Computed values

At the r2SCAN+D4 level, a sheet of GaAlSe3 in Cmc21 (3 layers) shows an ionization energy of 6.28 eV.
At the PBEsol+D3(BJ) level, the (001) surface of MgH2OCl2 in Pnma (16.9 Å film) shows an ionization energy of 5.39 eV.
According to TASK, the (110) surface of LiCN in Pnma (10.1 Å film) has an ionization energy of 7.67 eV.
At the GGA-PBEsol level, the (010) surface of Ag2HgGeSe3Te in Cm (8.4 Å film) shows an ionization energy of 5.62 eV.
At the N12-SX level, the ZnMgSSe (10-10) surface in #186 (6.9-Å-thick slab) shows an ionization energy of 6.48 eV.
At the BEEF-vdW level, the Pb4BaSe5 (010) surface in #71 (12.4-Å-thick slab) shows an ionization energy of 4.48 eV.
According to AM05, the PdRb2H4 (100) surface in #139 (12.0-Å-thick slab) has an ionization energy of 4.21 eV.
According to HISS, a free-standing 2D crystal of SnGeO3 in #148 (layer count 1) has an ionization energy of 6.58 eV.
According to EV93, the AlGaSc2N4 (010) surface in #12 (4.6-Å-thick slab) has an ionization energy of 3.39 eV.
At the HSE12s level, the (010) surface of InGaNAs in Cm (5.5 Å film) (remark: doubtful: this k-mesh is coarse for a metal) shows an ionization energy of 5.16 eV.
According to HSE12, the (100) surface of CsCaMnCl6 in C2 (10.4 Å film) has an ionization energy of 8.24 eV.
At the HSE level, the ordered Si0.5Sn0.5 (11-20) surface in #186 (4.2 Å layer with hydrogen surface passivation) shows an ionization energy of 5.85 eV.
At the HSE level, a (001) slab of Gd2S3 (gadolinium sesquisulfide) in #62 (15.1-Å-thick slab) shows an ionization energy of 4.90 eV.
At the GGA-PBEsol level, the Ti2HfGeO8 (001) surface in #71 (9.8-Å-thick slab) shows an ionization energy of 7.09 eV.
At the r2SCAN+D3(BJ)-ATM level, the Ra2AsI (11-20) surface in #166 (7.4-Å-thick slab) shows an ionization energy of 2.87 eV.
According to GGA-PBEsol, a (001) slab of ErVO4 (erbium orthovanadate) in #88 (11.0-Å-thick slab) (remark: doubtful: the run may have ended in a false, metastable or unconverged electronic or spin state) has an ionization energy of 6.93 eV.